Formula & Symmetry & Case & Theory & Remark & Result \\
\hline
BiSb$_{3}$STe$_{5}$ & Pm & ε_[001] = +1.2%, uniaxial & rVV10 & doubtful: differences from other cells or methods may come from unequal k-meshes, smearings or other settings & minimum optical phonon frequency ω$_{min}$ at the Γ point (imaginary modes negative) 31.40 cm⁻¹ \\
nickel metasilicate (NiSiO$_{3}$) & R$\bar{3}$ & - & HSE06 hybrid DFT & without LO-TO splitting & highest-frequency Γ mode without LO–TO splitting 802 cm⁻¹ \\